CoSi2 in Fm-3m, cleavage through a sheet of Se on Si sites in the (111) plane, fluorite-type structure, 2.05 Se per nm² or 1 per 4 primitive cells of the plane, neutral cell, cut between atomic planes 1.53 Å apart, with Si outermost on both sides
functional: PBEsol on rescaled r2SCAN geometries
remark: not checked against measurements
change in unrelaxed cleavage energy per Se atom with respect to the pristine crystal: -1.95 eV
σ_max of the rigid traction–separation curve (estimated at the r²SCAN peak position): 24.9 GPa
relative change in maximum cleavage stress with respect to the pristine crystal, estimated at the separation where the r²SCAN traction peaks: -14.5 %